Crystal	Space group	System	Functional	Remark	Result
rhombohedral Au2Cu3InSn6 intermetallic	R-3	neutral Cu vacancy defect (next to 1 Au, 1 In and 6 Sn), 24-atom supercell, referenced to the pure elements	optPBE-vdW	doubtful: it includes the strain energy of another functional's geometry	defect formation enthalpy ΔHf -0.2 eV
monoclinic palladium telluride (Pd5Te)	C2/m	(010) surface plane, 4.0 Å thin film	hybrid DFT (HSE06)	doubtful: it includes the strain energy of another functional's geometry	surface energy 1.3 J/m²
trigonal zirconium platinum antimonide (Zr6PtSb2)	P31m	-	DFT (r2SCAN)	-	lattice parameter a 7.848 Å; lattice parameter c 3.713 Å
monoclinic AgZnCdGaTe4	Pm	-	DFT-PBEsol	-	cell volume per atom 31 Å^3/atom
monoclinic yttrium scandium indium telluride (YSc2In3Te6)	C2/m	-	LAK	doubtful: it includes the strain energy of another functional's geometry	enthalpy of formation -1.0 eV/atom
tetragonal ordered Cs0.5Rb0.5NaS	P4mm	-	DFT-PBEsol	-	cell volume per atom 28 Å^3/atom
tetragonal ruthenium niobium oxide (RuNbO4)	I41md	-	HISS	doubtful	computed bandgap energy 2.6 eV
MnP-type palladium monosilicide	-	Mn replacing Pd, 1 out of 16	DFT-PBEsol	-	substitutional energy 0.3 eV
cubic MgPtNiAl intermetallic	F-43m	-	hybrid DFT (HSE06)	-	average DOS within approximately ±0.2 eV of the Fermi level 0.369 states/eV per atom; Fermi-surface average of vF 8.733 10⁵ m/s
Ru5Pt4	I4/mmm	Cu substituting for Pt, 1 in 12	DFT (r2SCAN)	-	average DOS within approximately ±0.4 eV of the Fermi level 0.957 states/eV per atom
tetragonal PbClI	P4/nmm	(100) surface plane, 9.5 Å thin film	HISS+SOC	doubtful: it includes the strain energy of another functional's geometry	surface energy 0.0 J/m²
triclinic Zn7S6Te	P1	P replacing S (site 5 of 6), 1 out of 12	r2SCAN+SOC	doubtful	substitutional energy 2.1 eV